Simulation summary

Task: estimate the HSE06 result for a thin film exposing the (100) face of Ta3W2Mo (about 8 Å thick (on the ordered crystal's own axes), with Co for the outermost W).
Answer: density of states within about 0.2 eV of the Fermi level 0.516 states/eV per atom, spin polarisation near the Fermi level -10.49 % and largest spin moment on one atom 1.938 μB

Task: estimate the HSE12+SOC result for HfTa2MoC4 [C2/m].
Answer: density of states within about 0.2 eV of the Fermi level 0.267 states/eV per atom

Q: What does HSE12s give for a Cu2InSn(100) slab [Pmmn] (8.1 Å film) (remark: doubtful)?
A: The density of states within about 0.2 eV of the Fermi level is 0.383 states/eV per atom.

Q: What does WC give for a (110) film of W2PtPd3 (about 9 Å thick (on the ordered crystal's own axes))?
A: The density of states within about 0.2 eV of the Fermi level is 0.595 states/eV per atom.

Q: What does PBEsol give for a Hf4TiC5(100) slab [I4/m] (7.2 Å film)?
A: The density of states within about 0.2 eV of the Fermi level is 0.125 states/eV per atom.

Q: What does HSE06 give for a Mg2InN(11-20) slab [R-3m] (4.8 Å film)?
A: The density of states within about 0.2 eV of the Fermi level is 0.254 states/eV per atom.

Task: estimate the r2SCAN+SOC result for the (11-20) surface of V4AuAlC2 [P-6m2] (7.2 Å film).
Answer: density of states within about 0.2 eV of the Fermi level 0.749 states/eV per atom

Task: estimate the HSEsol result for a NiAg2Al4(100) slab [I4mm] (4.3 Å film).
Answer: density of states within about 0.2 eV of the Fermi level 0.318 states/eV per atom